Computed values

Ru (P63/mmc), free-standing 1.88 nm thick (10-10) film, 16 atomic layers, both faces Ru-terminated and cut 0.78 Å above the next layer
functional: RPBE on rescaled r2SCAN geometries
remark: functionals differ widely on its moments
DOS at E$_F$: 1.06 states/(eV atom)

Cu (111), bare, trihydrido(trimethylamine)aluminium adsorbed, simulation cell cross-section 0.88 nm²
functional: optB88-vdW//r2SCAN+rVV10
remark: not checked against measurements
molecular E$_{ads}$, negative for exothermic adsorption: -1.42 eV

WCl$_6$ + SiH(CH$_3$)$_3$ → WHCl$_5$ + SiCl(CH$_3$)$_3$ ligand-exchange transition state in the gas phase, on the singlet potential energy surface
functional: ωB97X-D3(BJ)
Si-Cl distance (forming bond): 2.63 angstrom
Mayer bond order (MBO) of the Si–Cl bond being formed: 0.33

first transition state in the aqueous cleavage of the Si-N bond of Si(OH)3-NHSiH3 (a cluster model of silicon nitride) by OH⁻ with N(CH3)4⁺, 3 further explicit waters, etchant at 1 mol/L, its parts already together, associative path; at this point: Si-O forms
functional: ωB97M-V/SMD//B3LYP-D4
Wiberg bond order between the central Si and the leaving N: 0.75
net atomic charge of the silicon centre from intrinsic atomic orbitals: 1.85 e
partial charge on the leaving nitrogen from intrinsic atomic orbital analysis: -1.19 e
Wiberg index for the partially formed Si-O bond: 0.19

amorphous In-Ga oxide (In:Ga = 3:1), O atom (bonded to 2 In and 2 Ga at 1.89 to 2.45 Å), defect-free, quenched sample 1
functional: r2SCAN with semicore states
remark: such values missed their lab check; a learned potential made the glass
¹⁷O QCC (C_Q): 3.11 MHz

gas-phase dissociative electron attachment e⁻ + MoCpMe → MoMe⁻ + Cp
functional: PBE0-D3(BJ)//ωB97X-D3(BJ)
remark: not checked against measurements
E$_{th}$ (thermochemical, 0 K): 2.79 eV

SrHg (Pm$\bar{3}$m, cubic)
functional: RPBE + Boltzmann transport with electron-phonon scattering
remark: the same calculation in r2SCAN missed its lab check on Hall coefficients for a constant mean free path
low-field ordinary Hall constant at 295 K (positive if hole-like): 0.836 ×10⁻¹⁰ m³/C
Hall mobility limited by electron-phonon scattering at T = 295 K: 3.8 cm2/V·s

gas-phase dissociation TiCpCl → TiCp + Cl
functional: ωB97M-V//ωB97X-D3(BJ)
remark: not checked against measurements; a ground state's spin is unsure
D_0: 5.54 eV

AlF2I adsorbed on Al/Rh-terminated RhAl(110)
functional: optB88-vdW//rev-vdW-DF2
remark: the same calculation in rev-vdW-DF2 missed its lab check on binding energies; a pose with a barely broken bond is lower; some starts fell apart, so it may be short-lived
harmonic Gibbs free energy of adsorption at 10 Pa and 200 °C: -0.75 eV
harmonic Gibbs free energy of adsorption at 10 Pa and 300 °C: -0.47 eV
harmonic Gibbs free energy of adsorption at 10 Pa and 400 °C: -0.20 eV

gaseous Y(SH)2, name: bis(sulfanyl)yttrium
functional: CCSD(T)//ωB97X-D3(BJ)
remark: not checked against measurements
IE_v: 6.45 eV
adiabatic ionization energy: 6.27 eV
E(neutral) − E(anion) with both at the neutral equilibrium geometry: 1.51 eV
adiabatic electron affinity EA_ad: 1.63 eV
E(neutral) − E(anion) at the anion's equilibrium geometry: 1.64 eV

non-crystalline In-Ga oxide of metal composition In:Ga = 1:2, O vacancy (charge +1; the missing O was bonded to 3 Ga; nearest metals Ga at 1.6 Å, Ga at 1.9 Å, Ga at 2.2 Å, In at 3.2 Å and Ga at 3.7 Å)
functional: LAK on r2SCAN geometries
remark: not checked against measurements; a learned potential made the glass; this form is never the stable one in HSE06
overall ESR hyperfine broadening from In, Ga and H nuclei (standard deviation σ): 68.3 mT
standard deviation of the full EPR spectrum due to In, Ga and H hyperfine splittings excluding the largest-contributing nucleus: 32.0 mT
spin participation ratio (as a fraction of a cell of about 180 atoms): 0.043

TaC (Fm-3m), Ti migration by the vacancy mechanism, on Ta's site, paired with a vacancy of Ta
functional: DFT (r2SCAN)
remark: not checked against measurements; activation energies built on it missed their lab check
3D migration barrier: 5.37 eV
maximum saddle-point energy of the dopant-moving jumps, with the lowest dopant–vacancy pair as zero: 4.58 eV

P-substituted SnO$_2$ (P42/mnm, Sn-site dopant fraction x = 4.17%, N_P = 1.1×10²¹ cm⁻³), neutral dopants arranged periodically, fixed undoped r2SCAN cell, without spin-orbit interaction
functional: HSE06 on r2SCAN geometries
remark: this method missed its lab check
calculated Δ(E$_C$ − E$_V$) on doping for the host-like band edges: -0.434 eV

non-crystalline In-Zn oxide of metal composition In:Zn = 1:3, O atom (bonded to 2 In and 1 Zn; 3.93 Å from the defect) at an O vacancy (charge 0; the missing O was bonded to 1 In and 3 Zn; nearest metals Zn at 1.6 Å, Zn at 1.8 Å, In at 1.9 Å, Zn at 3.1 Å and Zn at 3.2 Å)
functional: HSE06 on r2SCAN geometries
remark: such values missed their lab check; a learned potential made the glass; it may ionize in a larger cell
¹⁷O QCC (C_Q): 4.27 MHz

non-crystalline SiO$_2$ with 4.1 surface OH groups per square nanometer, tricarbonyl(trimethylenemethane)ruthenium adsorbed on a full inhibitor layer of acetic acid (bound by AcOH + OH* → C2H3O2* + H2O; 3.4 per nm²), simulation cell cross-section 1.45 nm²
functional: r2SCAN+rVV10
remark: not checked against measurements; one patch of a glass that a learned potential made; the slab has a lower form
molecular E$_{ads}$, negative for exothermic adsorption: -0.61 eV

the gas-phase ion-pair formation e⁻ + InBr3(SMe2) → InBr2(SMe2)⁺ + Br⁻ + e⁻
functional: B2GP-PLYP-D3(BJ)//ωB97X-D3(BJ)
remark: not checked against measurements
E$_{th}$ (thermochemical, 0 K): 6.83 eV

carbon at the Σ5 (001) twist grain boundary in face-centered cubic iridium, 1 solute atom per 0.74 nm²
functional: DFT (r2SCAN)
remark: only its sign was checked against measurements
Rice-Wang embrittlement energy per solute atom, signed negative for embrittlers and positive for cohesion enhancers, solute at its lowest-energy site on either fracture surface: -1.91 eV
change in work of separation per unit area (solute at its most stable site on either fracture surface): -0.41 J m-2

coherent epitaxial Ni film on Al(111)
functional: rev-vdW-DF2
remark: the same calculation in r2SCAN+rVV10 missed its lab check on wetting
ΔE$_f$ (ML 1) per atom vs. unstrained bulk metal, negative for wetting: 0.12 eV
incremental formation energy per atom of layer 2 vs. unstrained bulk metal: 0.56 eV
incremental formation energy per atom of layer 3 vs. unstrained bulk metal: 0.30 eV
Δγ for the first monolayer, bulk-metal reference: 0.27 J m-2
energy change per atom on swapping the first monolayer with the substrate's outermost layer: -0.85 eV

germanium, Li$_{Ge}$ defect, defect conc. 1E20/cm3, q = -1, 2 unpaired e⁻, excl. free-carrier scattering
functional: HSE06 (partly with r2SCAN force constants) + T-matrix and Boltzmann transport
remark: the same calculation in r2SCAN missed its lab check on dopants that give free carriers; leaves out scattering by the defect's spin or reorientation; rough, as its electronic state depends on the k-points; rough, as an atom is too loosely held to be harmonic
LTC at 300 K with the defect modelled solely by its mass difference ΔM: 56.1 W/(m·K)
LTC at 300 K with the defect modelled solely by changes in interatomic force constants: 23.0 W/(m·K)

the reaction CH3C(O)CHC(CH2)O* → CH3C(O)CHCCH2* + O* on Mo(321)
functional: harmonic transition-state theory on rev-vdW-DF2
remark: this method missed its lab check on barriers
base-10 logarithm of the forward reaction rate constant in s⁻¹ at 200 °C: 6.6
base-10 logarithm of the forward reaction rate constant in s⁻¹ at 300 °C: 7.8
base-10 logarithm of the forward reaction rate constant in s⁻¹ at 400 °C: 8.7
base-10 logarithm of the per-site reverse rate constant in s⁻¹ at 300 °C and unit coverages: -4.0

monoclinic ZrO2 (P21/c), Ca migration by the interstitial mechanism, path: the lowest for long-range travel within one plane, charge +2
functional: DFT (r2SCAN)
remark: not checked against measurements
activation barrier for hopping: 2.15 eV

otherwise H-passivated Si(110) surface, reaction SiH3CH3(g) → SiH2CH3* + H* (dissociative adsorption; SiH2CH3 goes to the Ge atom and H to the Si atom) at two bonded surface atoms (bare Si and bare Ge), periodic surface cell, 1.25 nm²
functional: HSE06-D3(BJ)//r2SCAN+rVV10
remark: not checked against measurements
adsorption energy before reaction (negative if bound): -0.63 eV
energy change on going from the separated reactants to the product: -2.23 eV

amorphous In-Ga-Zn oxide (In:Ga:Zn = 1:1:2), Zn atom (bonded to 4 O; 2.65 Å from the defect) at interstitial H (charge -1; as H on metal; nearest metals Zn at 1.7 Å, Zn at 1.7 Å, Zn at 2.7 Å, In at 2.9 Å and Zn at 3.0 Å)
functional: HSE06 on r2SCAN geometries
remark: such values missed their lab check; a learned potential made the glass; usually not the lowest form at this charge
nuclear quadrupole coupling constant C_Q of ⁶⁷Zn: 24.9 MHz

gaseous PBr2, name: phosphorus dibromide
functional: binary-encounter-Bethe (BEB) theory on Hartree-Fock orbitals with an ωB97M-V threshold
remark: not checked against measurements
total cross section for ionization by electron impact at 70 eV: 11.2 Å²
total cross section for ionization by electron impact at 100 eV: 10.4 Å²
total cross section for ionization by electron impact at 200 eV: 7.73 Å²
total cross section for ionization by electron impact at 500 eV: 4.30 Å²
total cross section for ionization by electron impact at 1000 eV: 2.55 Å²

amorphous In-Ga-Zn oxide (In:Ga:Zn = 2:3:1), H atom (of a hydroxyl; nearest O at 0.974 and 2.52 Å; its O has Ga at 2.00 Å (which has 4 O), In at 2.28 Å (5 O), Zn at 2.37 Å (5 O)) at interstitial H (charge +1; as a hydroxyl; nearest metals Ga at 2.4 Å, Zn at 2.8 Å, In at 2.8 Å, In at 3.4 Å and In at 3.5 Å)
functional: LAK on r2SCAN geometries
remark: such values missed their lab check, which had only other elements; a learned potential made the glass
C_Q (e²qQ/h) of ²H: 0.279 MHz
asymmetry parameter η of the electric field gradient tensor: 0.08

m-hafnium oxide, Rh$_{i}$ defect, N↑ − N↓ equivalent to 0 μB at q = +1 and 1 μB at q = 0
functional: HISS
remark: one charge is never the lowest (negative U); a lower electronic state was found; the host also self-traps holes; such barriers missed their lab check, and real ones can be far lower
hole capture barrier from Marcus theory (initial charge state 0): 1.91 eV

gaseous MoO2Cl(OtBu), name: (tert-butoxo)chlorodioxomolybdenum
functional: binary-encounter-Bethe (BEB) theory on Hartree-Fock orbitals with an ωB97M-V threshold
remark: not checked against measurements; Hartree-Fock's electronic state may differ from DFT's
peak electron-impact total ionization cross section (TICS): 19.6 Å²
energy of the electron-impact ionisation cross-section maximum: 86 eV

peroxide O-O bond arising from self-trapping of holes (net charge +2) in low-density InGaZnO$_4$ glass (ρ = 5.24 g·cm⁻³), within a few angstroms of one oxygen site at the valence band top, originally bonded to zinc at 1.83 and 1.90 Å and indium at 2.11 Å, Fermi level at the conduction band bottom, relative to the film without the defect
functional: HSE06 (relaxed in HSE06)
remark: a learned potential made the glass; not checked against measurements, and a related check on crystals missed; one site in one model
E$_{form}$, charge state +2: 4.31 eV

Ti$_7$O$_{13}$ (P$\bar{1}$, triclinic)
functional: rev-vdW-DF2
remark: has imaginary modes; open d shells are described poorly without a U
shortest O-O interatomic distance: 2.581 angstrom
closest O-Ti contact: 1.839 angstrom
shortest Ti-Ti interatomic distance: 2.824 angstrom

CH$_3$CH(OH)CH$_2$NCH$_2$ adsorption on Ni-terminated δ-Ni$_2$Si(100), axes ordered b < a < c
functional: optB88-vdW//rev-vdW-DF2
remark: the same calculation in rev-vdW-DF2 missed its lab check
adsorption energy ΔE$_{ads}$ (exothermic negative): -1.92 eV
energy of formation from CH$_4$(g), NH$_3$(g), H$_2$O(g) and H$_2$(g): 3.01 eV

amorphous mixed oxide of indium, gallium and zinc in the atomic proportions 4:2:3, O atom (bonded to 1 In, 1 Ga and 2 Zn at 1.84 to 2.28 Å), quenched sample no. 1, free of defects
functional: DFT (r2SCAN)
remark: such values missed their lab check; a learned potential made the glass
¹⁷O QCC (C_Q): 4.19 MHz
asymmetry parameter η of the electric field gradient tensor: 0.48

silicon, (Se$_{Si}$–Se$_{Si}$) defect complex, N↑ − N↓ equivalent to 0 μB at q = +2 and 1 μB at q = +1
functional: DD-r2SCAN
offset ΔQ of the potential energy curve minima for charge states +2 and +1: 0.64 amu^½ Å
maximum displacement of any atom between the q = +2 and q = +1 geometries: 0.03 angstrom